When an isolated Co adatom on Cu(100) with 25% Ir in the top layer is calculated with DFT-PBEsol (remark: the same calculation in r2SCAN+rVV10 missed its lab check on metal adatoms; the adatom is partly embedded, or the surface buckles under it; the added element's arrangement is assumed), the adsorption energy from the free atom (negative if bound) is -4.593 eV.
We ran DFT-PBEsol on a single Al adatom on monolayer h-BN under 1.5% of biaxial tension (remark: the same calculation in r2SCAN+rVV10 missed its lab check on metal adatoms) and found that its adsorption energy from the free atom (negative if bound) is -0.408 eV.
We ran DFT-PBEsol on an isolated Nb adatom on W(211) (remark: the same calculation in r2SCAN+rVV10 missed its lab check on metal adatoms) and found that its adsorption energy from the free atom (negative if bound) is -7.772 eV.
We ran rev-vdW-DF2 on atomic Au on a single PtSe2 sheet (1T polytype, isolated adatom) (remark: the same calculation in r2SCAN+rVV10 missed its lab check on metal adatoms) and found that its adsorption energy from the free atom (negative if bound) is -1.469 eV.
We ran RPBE on Y/β-Mo2N(001) (single adatom, clean surface) (remark: the same calculation in r2SCAN+rVV10 missed its lab check on metal adatoms) and found that its adsorption energy from the free atom (negative if bound) is -3.847 eV.
We ran r2SCAN+rVV10 on an isolated Fe adatom on Ti(0001) (remark: this method missed its lab check on metal adatoms; functionals disagree on its spin) and found that its adsorption energy from the free atom (negative if bound) is -3.900 eV.
We ran r2SCAN+rVV10 on Bi/Ru(0001) (single adatom, 1 ML H in fcc hollows) (remark: this method missed its lab check on metal adatoms) and found that its adsorption energy from the free atom (negative if bound) is -2.972 eV.
We ran r2SCAN+rVV10 on a single Ta adatom on bare TiC(100) (remark: this method missed its lab check on metal adatoms) and found that its adsorption energy from the free atom (negative if bound) is -5.586 eV.
When a single Si adatom on Ta(100) is calculated with r2SCAN+rVV10 (remark: not checked against measurements), the adsorption energy from the free atom (negative if bound) is -7.036 eV.
We ran rev-vdW-DF2 on a single Os adatom on clean tetragonal W2N(001) (β-Mo2N structure) (remark: the same calculation in r2SCAN+rVV10 missed its lab check on metal adatoms; the adatom is metastable, as it's lower once it enters or rearranges the surface; the surface is metastable, as it has a lower form) and found that its adsorption energy from the free atom (negative if bound) is -7.028 eV.
When an isolated Ni adatom on Rh(111) is calculated with DFT-PBEsol (remark: the same calculation in r2SCAN+rVV10 missed its lab check on metal adatoms), the adsorption energy from the free atom (negative if bound) is -4.295 eV.
We ran rev-vdW-DF2 on a single Ga adatom on a MoTe2 monolayer (remark: the same calculation in r2SCAN+rVV10 missed its lab check on metal adatoms) and found that its adsorption energy from the free atom (negative if bound) is -1.258 eV.
When a single Ga adatom on Si(100)-(2×1), with one H on each dimer atom is calculated with DFT-PBEsol (remark: the same calculation in r2SCAN+rVV10 missed its lab check on metal adatoms), the adsorption energy from the free atom (negative if bound) is -1.546 eV.
We ran RPBE on Ir/Ni(111) (single adatom, 1.5% biaxial compression) (remark: the same calculation in r2SCAN+rVV10 missed its lab check on metal adatoms) and found that its adsorption energy from the free atom (negative if bound) is -4.446 eV.
When Co/Ag(2 ML)/Pt(111) (single adatom, pseudomorphic film) is calculated with DFT-PBEsol (remark: the same calculation in r2SCAN+rVV10 missed its lab check on metal adatoms; the added element's arrangement is assumed), the adsorption energy from the free atom (negative if bound) is -2.830 eV.
We ran r2SCAN+rVV10 on a single Re adatom on monolayer MoS2 (remark: this method missed its lab check on metal adatoms; the adatom is metastable, as it's lower once it enters or rearranges the surface) and found that its adsorption energy from the free atom (negative if bound) is -1.972 eV.
We ran r2SCAN+rVV10 on an isolated S adatom on Au(111) (remark: not checked against measurements) and found that its adsorption energy from the free atom (negative if bound) is -3.891 eV.
We ran RPBE on an isolated Ga adatom on Al(111) (remark: the same calculation in r2SCAN+rVV10 missed its lab check on metal adatoms) and found that its adsorption energy from the free atom (negative if bound) is -2.179 eV.
We ran r2SCAN+rVV10 on a single Cl adatom on bare rutile TiO2(110) (remark: not checked against measurements; may depend on the cell and k-mesh; depends on the slab's thickness) and found that its adsorption energy from the free atom (negative if bound) is -0.890 eV.
When a single Os atom adsorbed on graphene is calculated with r2SCAN+rVV10 (remark: this method missed its lab check on metal adatoms), the adsorption energy from the free atom (negative if bound) is -0.882 eV.
When a single B adatom on a WSe2 monolayer is calculated with r2SCAN+rVV10 (remark: not checked against measurements; a lower site may have been missed; the adatom is metastable, as it's lower once it enters or rearranges the surface), the adsorption energy from the free atom (negative if bound) is -2.107 eV.
We ran HSE06+D3(BJ)//r2SCAN+rVV10 on a single Ru adatom on monolayer 1T-PtS2 (remark: the same calculation in r2SCAN+rVV10 missed its lab check on metal adatoms; the adatom is metastable, as it's lower once it enters or rearranges the surface; functionals disagree on its spin) and found that its adsorption energy from the free atom (negative if bound) is -2.845 eV.
We ran RPBE on a single Zn adatom on Nb(110) (remark: the same calculation in r2SCAN+rVV10 missed its lab check on metal adatoms) and found that its adsorption energy from the free atom (negative if bound) is -0.987 eV.
We ran r2SCAN+rVV10 on an isolated S adatom on the bare NiAl(110) surface (remark: not checked against measurements) and found that its adsorption energy from the free atom (negative if bound) is -5.096 eV.